Simulation summary

## YbCrTeO₆ in P-31c, No. 163
HSE06 results
largest sphere-integrated Cr moment magnitude: 2.44 Bohr magnetons
largest sphere-integrated Yb moment magnitude: 0.98 Bohr magnetons

## NaMn(SO4)2 in C2/m
HSE06 results
largest sphere-integrated Mn moment magnitude: 3.32 Bohr magnetons

## CaNiF₄ in C2/c, No. 15
HSE06 results
largest sphere-integrated Ni moment magnitude: 1.75 Bohr magnetons

## Na₃Ca(BO₃)₂ in P-3m1, No. 164
HSE06 results
largest sphere-integrated O moment magnitude: 0.12 Bohr magnetons